First-principles data

HSE06 hybrid DFT run on beta-Ga2O3 (C2/m, no. 12), Fe dopant on a Ga site next to a C dopant on an O site, charge +3, spin 2, on the Ga site with 6 O at a mean 2.00 Å and the O site with 3 Ga at a mean 1.87 Å, about Cs symmetry, nucleus: Ga with 5 O at 1.88 to 2.03 Å, 3.52 Å from the atom with the most spin, mean of 2 alike (remark: the isotropic part lacks core polarization) finished: isotropic hyperfine parameter a(⁶⁹Ga) = 7.56 MHz, Ga-69 dipolar hyperfine constant A_dip (A∥ = A_iso + 2A_dip) = 0.67 MHz
RPBE//rev-vdW-DF2 run on CH3CH2CH3* → CH3CH2CH2* + H* step on Al-terminated D0₂₃-ZrAl3(110) (remark: the reactant is unbound in this method, so this means little) finished: Ea from the adsorbed reactant = 1.55 eV
LAK on r2SCAN geometries run on In-Ga-Zn oxide (amorphous, 2:3:1 metal atomic ratio), O atom (bonded to 1 In, 2 Ga and 1 Zn at 1.89 to 2.19 Å), defect-free, quenched sample 5 (remark: such values missed their lab check; a learned potential made the glass) finished: ¹⁷O quadrupole coupling constant (C_Q) = 4.24 MHz
r2SCAN with HSE06 band edges run on Zn4SeS3 (P-43m), interstitial Ta, an ordered alloy (remark: a lower state may be missing; such peaks were too low in GaN) finished: PL peak position for radiative hole capture by the +1 charge state = 1.24 eV